DFT results

Task: estimate the r2SCAN+rVV10 result for a free-standing (100) film of 6 cation layers cut from monoclinic (P21/c) Hf0.5Zr0.5O2 (Hf and Zr in alternate planes, with 1 × (O replaced by 2 F) on each face per 27 Å² cell) (remark: not checked against measurements; the k-mesh can miss a band edge).
Answer: ionization potential (IP) at the face with the higher vacuum level 9.10 eV, ionisation energy I measured to the lower of the slab's two vacuum levels 8.99 eV, electron affinity χ on the side with the higher vacuum level 4.72 eV, electron affinity χ at the face with the lower vacuum level 4.61 eV and theoretical VBM–CBM gap (counting any surface states) 4.38 eV

Q: What does r2SCAN+rVV10 give for a free-standing (001) film of 6 cation layers cut from polar orthorhombic (Pca21) HfO2 (polar axis c, with 2 × (O replaced by 2 F) on each face per 26 Å² cell, faces named by its polarization as cut) (remark: not checked against measurements; the film left that phase as it relaxed, and what it became depends on the search; the k-mesh can miss a band edge)?
A: The surface ionization energy at the positive end of the polarization is 7.75 eV, the ionisation energy I of the surface with negative bound charge is 7.75 eV, the P+ surface electron affinity is 3.05 eV, the EA of the negatively polarized surface is 3.05 eV and the theoretical VBM–CBM gap (counting any surface states) is 4.70 eV.